Calculated properties

We ran PET-OMat-S (machine-learned potential) on the orthorhombic BiSbYb(010) surface [#38] (film thickness 6.9 Å) and found that its E_surf is 0.6 J m-2.
We ran PBEsol+D3 on the CuPt-ordered In0.5Ga0.5As(11-20) surface (film thickness 10.4 Å) (remark: doubtful: it includes the strain energy of another functional's geometry) and found that its E_surf is 0.8 J m-2.
We ran AM05 on the (0001) surface of W4Mo [R-3m] (13.6 Å film) and found that its WF is 3.8 eV.
We ran r2SCAN+rVV10 on a Sc-on-Ti substitution (Sc_Ti) in half-Heusler PtSnTi [#216] (1-in-8 replacement) (remark: doubtful) and found that its net μ_spin per cell is 0.418 μB and its highest spin moment of any atom is 0.058 μB.
We ran r2SCAN meta-GGA on a Ti-on-Zr substitution (Ti_Zr) in monoclinic ordered Hf0.5Zr0.5O2 [#7] (1-in-4 replacement) and found that its cell parameter a is 5.086 Å, its lattice constant b is 5.149 Å, its c is 5.278 Å, its mean dopant–neighbour distance over the 7 closest atoms is 2.094 Å and its relative variation of the volume per atom is -1.977 %.
We ran GFN1-xTB (tight binding) on a B-on-C substitution (B_C) in trigonal CGeSi2 [#156] (1-in-9 replacement) and found that its electronic DOS in a window of about ±0.4 eV centered on the Fermi energy is 0.103 states/eV per atom.
When monoclinic IrNi3Si4 [#6] is calculated with PET-OMat-S (machine-learned potential), the G_Hill is 74.02 GPa, the modulus of elasticity (Hill average) is 194.8 GPa and the Poisson's ratio (Voigt–Reuss–Hill average) is 0.316.
We ran DFT (PBEsol) on orthorhombic Ga3P2Sb [#44] (remark: doubtful: it includes the strain energy of another functional's geometry) and found that its formation energy from the elements is -0.3 eV atom⁻¹.
We ran DFT-LDA on orthorhombic ordered Sn0.5Ge0.5 [#44] and found that its electronic DOS in a window of about ±0.4 eV centered on the Fermi energy is 0.076 states/eV per atom.
We ran DFT (PBEsol) on the neutral Sn vacancy (V_Sn) in cubic Nb3Sn (32 atoms/cell) and found that its mean radial displacement of the defect's first coordination shell (positive outward) is -0.041 Å and its largest atomic shift in the host crystal is 0.042 Å.
We ran DFT (PBEsol) on a Fe-on-Ga substitution (Fe_Ga) in a sheet of GaSe (1-in-18 replacement) and found that its calculated largest gap near E_F is 0.604 eV and its calculated energy gap between occupied and unoccupied states is 0.000 eV.
When monoclinic PdPtTe2 [#12] is calculated with DFT (PBE), the cell parameter a is 13.71 Å, the lattice constant b is 4.034 Å, the c is 6.968 Å, the density ρ is 9.739 g/cm3, the mean distance to the closest neighbouring atom is 2.622 Å and the lattice angle β of the conventional cell is 99.84 degrees.
We ran DFT (PBE) on the (11-20) surface of θ-TaN [P-6m2] (10.3 Å film) and found that its WF is 4.4 eV. Measurements on TaN (phase not stated) find a work function of 4.3 eV (film, approximate, gate metal).
When rhombohedral S2W is calculated with GFN1-xTB (tight binding) (remark: doubtful: it relaxed to a cell whose proportions differ from the given one's by over 8%), the calculated largest gap near E_F is 1.831 eV and the calculated energy gap between occupied and unoccupied states is 1.831 eV. In experiments on it, the optical gap is 2.07 eV (3R).
We ran DFT (PBEsol) on the orthorhombic Si4TaTi(110) surface [#22] (film thickness 4.1 Å) (remark: doubtful) and found that its electronic DOS in a window of about ±0.2 eV centered on the Fermi energy is 0.690 states/eV per atom.
When a neutral Ti-on-Si antisite (Ti_Si) (site 2 of 2) in orthorhombic O8Si3Ti [#65] (supercell size: 24 atoms, reference: pure elements) is calculated with DFT (PBEsol), the energy of formation is -0.5 eV.
We ran r2SCAN meta-GGA on the (11-20) surface of GeSi2 [P3m1] (5.8 Å film, hydrogen-capped) and found that its EA is 3.1 eV.
When triclinic ordered Zr0.5Ti0.5SiN2O [#1] is calculated with LDA+U, the calculated band-gap energy is 2.9 eV.
When trigonal HfSTe [#156] is calculated with PBE+D3(BJ), the formation energy from the elements is -1.2 eV atom⁻¹.
When trigonal MoNbS2Se2 [#156] is calculated with DFT-LDA (remark: doubtful: the average over energy may be far from the value at the Fermi level itself, and can even change the other way), the electronic DOS in a window of about ±0.4 eV centered on the Fermi energy is 0.385 states/eV per atom.
We ran MACE-MPA-0 (machine-learned potential) on the orthorhombic CoNiSi2(010) surface [#31] (film thickness 5.2 Å) and found that its E_surf is 2.2 J m-2.
When zincblende CSn is calculated with optB88-vdW, the cell volume per atom is 17 Å3/atom.
When orthorhombic In2N6ScY3 [#47] is calculated with DFT (PBEsol), the cell volume per atom is 13 Å3/atom.
We ran HSE06 hybrid DFT on an In-on-Si substitution (In_Si) (next to 4 Ge) in hexagonal ordered Si0.5Ge0.5 [#187] (25% In-doped) (remark: doubtful) and found that its net μ_spin per cell is 0.000 μB and its highest spin moment of any atom is 0.000 μB.